Calculations on Lu4GaS8 [F-43m, No. 216] with GGA-PBE yield a magnetization M of 0.00 μB/atom. Calculations on YbAuSi [P63/mmc] with r2SCAN meta-GGA yield a magnetization M of 0.16 μB/atom. With r2SCAN meta-GGA, we obtain for YPd [Cmcm, No. 63] a magnetization M of 0.00 μB/atom. With GGA-PBE, we obtain for MgTi3Ru2Pt2 [P4/nmm, No. 129] a magnetization M of 0.00 μB/atom. Calculations on La2TaSbO8 [P2, No. 3] with HSE06 hybrid DFT yield a magnetization M of 0.00 μB/atom. Calculations on Li2Sr2MnO4F3 [P-42_1m, No. 113] with r2SCAN+U yield a magnetization M of 0.00 μB/atom. Calculations on SiClF3 (trifluorochlorosilane) [P2_1, No. 4] with r2SCAN+rVV10 yield a magnetization M of 0.00 μB/atom. Calculations on U2Si [P-3m1, No. 164] with r2SCAN meta-GGA (remark: the magnetic order is undecided) yield a magnetization M of 0.00 μB/atom. Calculations on Y2B3C2 [Cmmm, No. 65] with GGA-PBE yield a magnetization M of 0.00 μB/atom. With r2SCAN+rVV10, we obtain for Rb2NaLuF6 [Fm-3m] a magnetization M of 0.00 μB/atom. Calculations on Lu2Ni8Be9 [R-3m, No. 166] with r2SCAN meta-GGA yield a magnetization M of 0.00 μB/atom. Calculations on CeLuO3 [Pnma] with r2SCAN meta-GGA (remark: the magnetic order is undecided) yield a magnetization M of 0.20 μB/atom. Calculations on KGe2Cl5 [I4/mcm] with r2SCAN+rVV10 yield a magnetization M of 0.00 μB/atom. Calculations on orthorhombic PdSn with GGA-PBE yield a magnetization M of 0.00 μB/atom. Calculations on EuIr2Ge2 [I4/mmm] with r2SCAN meta-GGA yield a magnetization M of 1.39 μB/atom. Calculations on FeMoF6 [Imma, No. 74] with r2SCAN+U (remark: the magnetic order is undecided) yield a magnetization M of 0.25 μB/atom. With r2SCANh, we obtain for ordered MgHf0.5Ti0.5O3 [R3, No. 146] a magnetization M of 0.00 μB/atom. Calculations on Li2MnBr4 [Cmmm, No. 65] with r2SCAN+rVV10 yield a magnetization M of 0.00 μB/atom. Calculations on orthorhombic perovskite calcium hafnate with r2SCAN meta-GGA yield a magnetization M of 0.00 μB/atom. Calculations on La3Y4Th4 [I4/mmm, No. 139] with GGA-PBEsol yield a magnetization M of 0.00 μB/atom. With GGA-PBE, we obtain for CsLuBr4 [I4_1/a, No. 88] a magnetization M of 0.00 μB/atom. Calculations on HfNiAl [P-62m, No. 189] with GGA-PBE yield a magnetization M of 0.00 μB/atom. Calculations on KGaF3 [P-3m1, No. 164] with r2SCAN+rVV10 yield a magnetization M of 0.00 μB/atom. Calculations on BiO2 (bismuth tetroxide) [C2/c, No. 15] with GGA-PBE yield a magnetization M of 0.00 μB/atom.